DFT results

crystal & space group & system & functional & remark & result & experimental value \\
\hline
MgMnSi & P4/nmm, no. 129 & - & BEEF-vdW & doubtful: it includes the strain energy of another functional's geometry & E_f -0.2 eV atom⁻¹ & - \\
WRu3 & I4/mmm & - & MACE-MPA-0 (machine-learned potential) & - & cell volume per atom 15 Å³/atom & - \\
B8 AlP(11-20) surface & - & film 10.7 angstroms in thickness & LDA & - & calculated bandgap 0.0 eV & bulk AlP (phase not stated): band gap 2.45 eV (approximate) \\
Ba2Nb5O9 & P4/mmm & Ag substituting for Nb (5-fold site), 1 in 10 & PBEsol+DMFT & - & largest lasting magnetic moment of any d shell in the paramagnetic regime 0.140 μB; maximum instantaneous local moment of a d shell 1.550 μB & - \\
In2Ga4P3As3 & P1, no. 1 & Cd incorporated on the In sublattice (next to 2 As and 2 P), 1 of 4 replaced & PET-OMAD-S (machine-learned potential) & - & ΔE_sub 0.7 eV & - \\
MoPt3 & P63/mmc, no. 194 & - & vdW-DF-C09 & - & E_f -0.3 eV atom⁻¹ & - \\
Fe3Co3Pt2Ni2(110) surface & P4mm, no. 99 & film 5.9 angstroms in thickness & GGA-PBEsol & - & density of electronic states g(E) within roughly 0.2 eV on either side of the Fermi level 1.116 states/eV per atom; electron spin polarization in an energy window around EF -49.45 %; largest atomic spin magnetic moment 2.959 μB & - \\
AgC2O2 & P21/c & P substituting for C (site 2 of 2), 6.25% P & r²SCAN & - & total spin moment per cell 1 μB; largest atomic spin magnetic moment 0.185 μB & - \\